When antimony-121 Mössbauer spectra of YCa₃Sb₂ in No. 71 is calculated with r²SCAN+rVV10, the Sb Mössbauer shift δ (w.r.t. InSb) is 1.69 mm/s, the signed quadrupole coupling constant (QCC) of Sb is -1.15 mm/s, the antimony electric field gradient (Vzz) is 2.63 ×10²¹ V/m² and the asymmetry parameter of the electric field gradient at Sb is 0.87.
We ran r²SCAN+rVV10 on the 121Sb Mössbauer spectrum of La4Sb2N2Se in C2/m and found that its Sb Mössbauer shift δ (w.r.t. InSb) is 0.29 mm/s, its signed quadrupole coupling constant (QCC) of Sb is -19.16 mm/s, its antimony electric field gradient (Vzz) is 43.7 ×10²¹ V/m² and its asymmetry parameter of the electric field gradient at Sb is 0.02.
We ran r²SCAN+rVV10 on the 121Sb Mössbauer spectrum of CdBiSb in C2 and found that its Sb Mössbauer shift δ (w.r.t. InSb) is -1.93 mm/s, its signed quadrupole coupling constant (QCC) of Sb is 5.98 mm/s, its antimony electric field gradient (Vzz) is -13.6 ×10²¹ V/m² and its asymmetry parameter of the electric field gradient at Sb is 0.76.
When antimony-121 Mössbauer spectra of RaSbO₂At in No. 63 is calculated with r²SCAN+rVV10, the Sb Mössbauer shift δ (w.r.t. InSb) is -3.42 mm/s, the signed quadrupole coupling constant (QCC) of Sb is 11.34 mm/s, the antimony electric field gradient (Vzz) is -25.9 ×10²¹ V/m² and the asymmetry parameter of the electric field gradient at Sb is 0.33.
We ran r²SCAN on antimony-121 Mössbauer spectra of Ir₄Sr₂Ge₃Sb in No. 115 and found that its Sb Mössbauer shift δ (w.r.t. InSb) is 2.01 mm/s, its signed quadrupole coupling constant (QCC) of Sb is 6.12 mm/s, its antimony electric field gradient (Vzz) is -13.9 ×10²¹ V/m² and its asymmetry parameter of the electric field gradient at Sb is 0.00.
When antimony-121 Mössbauer spectra of Rh₆LaGeSb₃ in No. 187 is calculated with r²SCAN, the Sb Mössbauer shift δ (w.r.t. InSb) is 1.81 mm/s, the signed quadrupole coupling constant (QCC) of Sb is -4.70 mm/s, the antimony electric field gradient (Vzz) is 10.7 ×10²¹ V/m² and the asymmetry parameter of the electric field gradient at Sb is 0.54.
We ran r²SCAN+rVV10 on the 121Sb Mössbauer spectrum of GeSb2Se4 in R-3m and found that its Sb Mössbauer shift δ (w.r.t. InSb) is -7.14 mm/s, its signed quadrupole coupling constant (QCC) of Sb is 0.62 mm/s, its antimony electric field gradient (Vzz) is -1.41 ×10²¹ V/m² and its asymmetry parameter of the electric field gradient at Sb is 0.00.
We ran r²SCAN+rVV10 on antimony-121 Mössbauer spectra of Rb₂CsSb₂Cl₉ in No. 164 and found that its Sb Mössbauer shift δ (w.r.t. InSb) is -9.50 mm/s, its signed quadrupole coupling constant (QCC) of Sb is 2.40 mm/s, its antimony electric field gradient (Vzz) is -5.47 ×10²¹ V/m² and its asymmetry parameter of the electric field gradient at Sb is 0.00.
When antimony-121 Mössbauer spectra of NiHf₆Sb₂ in No. 189 is calculated with r²SCAN, the Sb Mössbauer shift δ (w.r.t. InSb) is 2.38 mm/s, the signed quadrupole coupling constant (QCC) of Sb is 0.53 mm/s, the antimony electric field gradient (Vzz) is -1.20 ×10²¹ V/m² and the asymmetry parameter of the electric field gradient at Sb is 0.00.
When antimony-121 Mössbauer spectra of HgCs₄Sb₂ in No. 166 is calculated with r²SCAN+rVV10, the Sb Mössbauer shift δ (w.r.t. InSb) is 0.34 mm/s, the signed quadrupole coupling constant (QCC) of Sb is -10.11 mm/s, the antimony electric field gradient (Vzz) is 23.0 ×10²¹ V/m² and the asymmetry parameter of the electric field gradient at Sb is 0.00.
We ran r²SCAN on antimony-121 Mössbauer spectra of GaMg₁₄Sb in No. 38 and found that its Sb Mössbauer shift δ (w.r.t. InSb) is -1.22 mm/s, its signed quadrupole coupling constant (QCC) of Sb is 1.83 mm/s, its antimony electric field gradient (Vzz) is -4.17 ×10²¹ V/m² and its asymmetry parameter of the electric field gradient at Sb is 0.49.
When antimony-121 Mössbauer spectra of MnTi₆Sb₂ in No. 189 is calculated with r²SCAN, the Sb Mössbauer shift δ (w.r.t. InSb) is 2.07 mm/s, the signed quadrupole coupling constant (QCC) of Sb is -2.50 mm/s, the antimony electric field gradient (Vzz) is 5.70 ×10²¹ V/m² and the asymmetry parameter of the electric field gradient at Sb is 0.04.
We ran r²SCAN+rVV10 on the 121Sb Mössbauer spectrum of Rb2AgSbCl6 in P21/c and found that its Sb Mössbauer shift δ (w.r.t. InSb) is -10.44 mm/s, its signed quadrupole coupling constant (QCC) of Sb is 0.22 mm/s, its antimony electric field gradient (Vzz) is -0.51 ×10²¹ V/m² and its asymmetry parameter of the electric field gradient at Sb is 0.84.
We ran r²SCAN on antimony-121 Mössbauer spectra of Y₃CSb in No. 63 and found that its Sb Mössbauer shift δ (w.r.t. InSb) is 1.61 mm/s, its signed quadrupole coupling constant (QCC) of Sb is 4.01 mm/s, its antimony electric field gradient (Vzz) is -9.14 ×10²¹ V/m² and its asymmetry parameter of the electric field gradient at Sb is 0.27.
We ran r²SCAN on antimony-121 Mössbauer spectra of CaBaSbF₇ in No. 14 and found that its Sb Mössbauer shift δ (w.r.t. InSb) is -6.49 mm/s, its signed quadrupole coupling constant (QCC) of Sb is 11.60 mm/s, its antimony electric field gradient (Vzz) is -26.4 ×10²¹ V/m² and its asymmetry parameter of the electric field gradient at Sb is 0.25.
We ran r²SCAN+rVV10 on antimony-121 Mössbauer spectra of Sb₂Se₃ in No. 167 and found that its Sb Mössbauer shift δ (w.r.t. InSb) is -7.31 mm/s, its signed quadrupole coupling constant (QCC) of Sb is 1.84 mm/s, its antimony electric field gradient (Vzz) is -4.19 ×10²¹ V/m² and its asymmetry parameter of the electric field gradient at Sb is 0.00.